Simulation summary

We ran r²SCAN+rVV10 on a metal-ferroelectric-metal stack of (111)-oriented Pca2_1 ZrO₂ and Ir(111) electrodes at zero bias (6 cation planes thick, fcc Ir strained to fit the film, abrupt single-domain model, polarization counted from cubic fluorite, at the interface that the polarization points away from) (remark: not checked against measurements) and found that its 2D density of O(film)···Ir(electrode) close contacts is 8.8 per nm², its minimum distance between O in the film and Ir in the electrode is 1.99 Å, its interatomic distance averaged over O(film)···Ir(electrode) contacts is 2.12 Å, its 2D density of Zr(film)···Ir(electrode) close contacts is 30.6 per nm², its minimum distance between Zr in the film and Ir in the electrode is 2.90 Å and its interatomic distance averaged over Zr(film)···Ir(electrode) contacts is 3.45 Å.
We ran r²SCAN+rVV10 on a shorted capacitor of tetragonal (P4mm) PbZr0.5Ti0.5O3 (001) between IrO2-ended SrIrO3(001) electrodes (17 cation planes thick, ending in PbO, ordered alloy, cubic perovskite SrIrO3 strained to fit the film, abrupt single-domain model, at the interface that the polarization points away from) (remark: not checked against measurements) and found that its 2D density of O(film)···Ir(electrode) close contacts is 6.3 per nm², its minimum distance between O in the film and Ir in the electrode is 1.89 Å and its interatomic distance averaged over O(film)···Ir(electrode) contacts is 1.92 Å.
We ran r²SCAN+rVV10 on a tetragonal BaTiO₃(001) thin film (space group P4mm) with iridium (001) top and bottom electrodes shorted together (17 cation planes thick, ending in BaO, fcc Ir strained to fit the film, abrupt single-domain model, at the interface that the polarization points away from) (remark: not checked against measurements) and found that its 2D density of O(film)···Ir(electrode) close contacts is 6.4 per nm², its minimum distance between O in the film and Ir in the electrode is 2.06 Å, its interatomic distance averaged over O(film)···Ir(electrode) contacts is 2.06 Å, its 2D density of Ba(film)···Ir(electrode) close contacts is 31.8 per nm², its minimum distance between Ba in the film and Ir in the electrode is 2.85 Å and its interatomic distance averaged over Ba(film)···Ir(electrode) contacts is 3.62 Å.